Simulation summary

PBEsol run on Al3As2Sb (space group P3m1, no. 156), -1.5% uniaxial strain along [1-100] finished: mean ε_trans = 0.382 %
PBEsol run on NiPdSi2 (space group P2_1, no. 4), -2.25% uniaxial strain along [001] (remark: doubtful) finished: mean ε_trans = 0.964 %
PBE run on CuO (space group P4_2/mmc, no. 131), +1.5% uniaxial strain along [001] finished: mean ε_trans = -0.635 %
PBE+D3(BJ) run on BiSbTe3 (space group R-3m), +3% uniaxial strain along [1-100] finished: mean ε_trans = -0.979 %
PBEsol run on Fe2MnNi9 (space group P-3m1, no. 164), +3% uniaxial strain along [11-20] finished: mean ε_trans = -0.852 %
PBE run on ordered ZnS0.5Se0.5 (space group P3m1, no. 156), +4.5% uniaxial strain along [11-20] finished: mean ε_trans = -1.299 %
PBE run on t-O2Zr, +1% uniaxial strain along [110] finished: mean ε_trans = -0.198 %
PBEsol run on CoNiGe4 (space group R-3m), +1% uniaxial strain along [0001] finished: mean ε_trans = -0.337 %
PBEsol run on WMo5 (space group P4/mmm), -1.6% uniaxial strain along [001] finished: mean ε_trans = 0.426 %
PBEsol run on C6HfNb2Ta2Ti (space group P3m1, no. 156), -1.2% uniaxial strain along [0001] finished: mean ε_trans = 0.306 %
LDA run on ordered ZnS0.875Se0.125 (space group P3m1, no. 156), +3% uniaxial strain along [0001] finished: mean ε_trans = -0.705 %
PBEsol run on ordered Ta0.25Nb0.75N (space group P-6m2, no. 187), +1.5% uniaxial strain along [0001] finished: mean ε_trans = -0.263 %
PBE run on FeNi2Pt (space group P-6m2, no. 187), -2.4% uniaxial strain along [1-100] finished: mean ε_trans = 0.737 %
PBEsol run on Ti5Ge3 (space group P63/mcm), -1% uniaxial strain along [1-100] finished: mean ε_trans = 0.274 %
PBE run on AuMn2Zn (space group P4/mmm, no. 123), -1.5% uniaxial strain along [001] finished: mean ε_trans = 0.675 %
PBE+D3(BJ) run on Bi2Pd (space group I4/mmm), -3.6% uniaxial strain along [110] finished: mean ε_trans = 1.501 %
PBE+D3(BJ) run on MoS4V (space group P-3m1, no. 164), -1% uniaxial strain along [1-100] finished: mean ε_trans = 0.194 %
PBEsol run on Ag2K2SeTe (space group P4mm, no. 99), +1.6% uniaxial strain along [001] finished: mean ε_trans = -0.482 %
PBEsol run on GaInO3 (space group R3c, no. 161), +0.8% uniaxial strain along [11-20] finished: mean ε_trans = -0.265 %
rev-vdW-DF2 run on GaGe2SbTe5 (space group P3m1, no. 156), -1.2% uniaxial strain along [0001] finished: mean ε_trans = 0.366 %
PBEsol run on Mo3TlTe3 (space group P63/m), -2.4% uniaxial strain along [0001] finished: mean ε_trans = 0.910 %
PBE run on BaNi2PAs (space group P4mm), +0.8% uniaxial strain along [110] finished: mean ε_trans = -0.299 %
r2SCAN run on MgZn4O5 (space group I-4m2), -1.5% uniaxial strain along [001] finished: mean ε_trans = 0.647 %
PBEsol run on ferroelectric LiNbO3, -2% uniaxial strain along [11-20] finished: mean ε_trans = 0.482 %
PBEsol run on PbS5Sn4 (space group I4/mmm, no. 139), -2% uniaxial strain along [001] finished: mean ε_trans = 0.187 %
PBEsol run on wurtzite CdTe (space group P6_3mc, no. 186), -1% uniaxial strain along [1-100] finished: mean ε_trans = 0.336 %
PBEsol run on ScInO3 (space group R32), -0.5% uniaxial strain along [1-100] finished: mean ε_trans = 0.178 %
PBEsol run on As4GaIn4P (space group R3m, no. 160), -1.2% uniaxial strain along [0001] finished: mean ε_trans = 0.291 %
PBE run on Pt2Si3 (space group P6_3/mmc, no. 194), +1% uniaxial strain along [1-100] finished: mean ε_trans = -0.416 %
PBEsol run on AlN, -0.8% uniaxial strain along [11-20] finished: mean ε_trans = 0.202 %
PBE run on GeSiW (space group I4mm, no. 107), -3.6% uniaxial strain along [110] finished: mean ε_trans = 0.606 %
PBE run on LuSc3Ga2Al2O12 (space group R3), -1.2% uniaxial strain along [0001] finished: mean ε_trans = 0.225 %